{"formula": "freestanding (001)-oriented monoclinic ZrO2 (P21/c) thin film with a thickness of 6 cation layers", "case": "2×1 cell with bare faces: 2 In substituted for Zr, 1 V_O, 54 Å² cell, dopant layer = 2nd cation layer from the surface", "xc": "r2SCAN+rVV10", "remark": "this method missed its lab check; the doped film is only metastable with the dopants in the middle", "segregation energy from the film's middle (negative if favorable) [eV per In]": -0.280}
{"formula": "freestanding (0001)-oriented α-Al2O3 (corundum structure, R-3c) film 7 cation layers thick", "case": "p(2×2), bare surfaces, 1 In_Al per 78 Å² cell in the top cation layer, hkl on a = 4.8, b = 4.8, c = 13.0 Å", "xc": "PBEsol on r2SCAN+rVV10 geometries", "remark": "the same calculation in r2SCAN+rVV10 missed its lab check", "segregation energy from the film's middle (negative if favorable) [eV per In]": -0.761}
{"formula": "a free-standing (001) film of 6 cation layers cut from monoclinic (P21/c) Hf0.5Zr0.5O2", "case": "Hf and Zr in alternate planes, 2×1 cell, bare, doped with 2 In for Hf and 1 O vacancy per 53 Å² cell, dopants in the outermost cation layer at the face with the lower vacuum level before doping", "xc": "r2SCAN+rVV10", "remark": "this method missed its lab check", "segregation energy from the film's middle (negative if favorable) [eV per In]": -0.834}